Simulation summary

| Formula | System | Method | Remark | Result |
|---|---|---|---|---|
| vacuum-separated ZrO₂ (111) slab containing 5 cation planes and constructed from the non-centrosymmetric orthorhombic structure (space group Pca2_1) | [001] polar axis, 1×2 in-plane cell, 3 OH⁻ per 92 Å² cell bound to the positive side, each balanced by one H⁺ bound to the negative side | one-shot HSE06 on r2SCAN+rVV10 orbitals and geometries | not checked against measurements; sensitive to the arrangement of H; the k-mesh can miss a band edge | electron affinity (from the bulk band edge, polarization's positive face) 1.70 eV; electron affinity (from the bulk band edge, polarization's negative face) 1.03 eV |
| free-standing (100) slab of tetragonal (P42/nmc) Hf₀.₅Zr₀.₅O₂ with 8 cation layers | indices for lattice parameters 3.6, 3.6 and 5.2 Å, cation planes alternately Hf and Zr, 2×1 slab, pristine surfaces | r2SCAN+rVV10 | not checked against measurements; it may have no barrier to the lower form; only metastable; the k-mesh can miss a band edge | electron affinity (from the bulk band edge, face with the higher vacuum level) 3.70 eV; electron affinity (from the bulk band edge, face with the lower vacuum level) 2.20 eV |
| a free-standing (211) film of 5 cation layers cut from antipolar orthorhombic (Pbca) HfO2 | indexed on a 10.0 × 5.2 × 5.0 Å cell, at -3% biaxial strain, bare | r2SCAN+rVV10 | not checked against measurements; the k-mesh can miss a band edge | electron affinity (from the bulk band edge, mean of both faces) 2.99 eV |
| free-standing (100) nanosheet of β-Ga₂O₃ (C2/m) containing 4 layers of cations | indices based on a 12.2 × 3.0 × 5.8 Å unit cell, bare surfaces | r2SCAN+rVV10 | not checked against measurements; the k-mesh can miss a band edge | electron affinity (from the bulk band edge, mean of both faces) 4.41 eV |
| unsupported ultrathin film of alpha-phase Al₂O₃ (corundum, R-3c) consisting of 6 cation layers parallel to (01-12) | indices based on a 4.8 × 4.8 × 13.0 Å unit cell, bare surfaces | r2SCAN+rVV10 | not checked against measurements; the k-mesh can miss a band edge | electron affinity (from the bulk band edge, mean of both faces) 0.04 eV |
| free-standing TiO₂ in the rutile structure (P42/mnm, (101) slab, thickness = 3 cation layers) | adsorbate-free | one-shot HSE06 on r2SCAN+rVV10 orbitals and geometries | not checked against measurements; one-shot gaps come out too wide in this compound; the k-mesh can miss a band edge | electron affinity (mean of both faces) 3.56 eV; calculated band gap (counting any surface states) 3.93 eV |
| a free-standing (11-20) film of 10 cation layers cut from wurtzite (P63mc) ZnO | at -2% biaxial strain, bare | one-shot HSE06 on r2SCAN+rVV10 orbitals and geometries | not checked against measurements; the k-mesh can miss a band edge | electron affinity (from the bulk band edge, mean of both faces) 4.64 eV |
| isolated slab of 2 cation layers cleaved from bulk Fm-3m fluorite CeO₂ parallel to (111) | adsorbate-free | one-shot HSE06 on r2SCAN+rVV10 orbitals and geometries | not checked against measurements; one-shot gaps come out too wide in this compound; the k-mesh can miss a band edge | electron affinity (from the bulk band edge, mean of both faces) 2.76 eV |